Calculations on H interstitial near the a-Al2O3/β-Ga2O3(-201) interface (5.0 Å into the β-Ga2O3 from interface 2, bonded to 1 O at charge +1, bonded to 2 Ga at charge -1) with DFT (r2SCAN) (remark: one site in one model; shallow levels aren't counted) yield a stable charge across the gap of β-Ga2O3 of 1 e.